At the RPBE level, Ru substituting for Al at the Σ5 (310)[001] symmetric tilt grain boundary in θ-CuAl2 (areal solute density 1.1 atoms/nm²) (remark: not checked against measurements; may include another fault beside the boundary) shows an E_seg at the most stable site vs. the same site type in bulk CuAl2 (negative if bound) of -0.73 eV.